1. HfSTe, 2D sheet, parallel-stacked bilayer, Te on top of Hf: GGA-PBEsol (remark: doubtful) E_vac − E_F 4.96 eV
2. SeSnTe, 2D sheet, parallel-stacked bilayer, Te on top of Te: r2SCAN+D3(BJ) (remark: doubtful) E_vac − E_F 5.57 eV